Simulation summary

Formula, Case, Method, DOS near E_F (about ±0.2 eV) [states/eV per atom], Total energy per atom referenced to zero strain [meV/atom], Uniaxial stress σ (positive in tension) [GPa]
rutile RuO2, +0.5% uniaxial strain parallel to [100], HSE12s, 0.128, 0.122, 0.783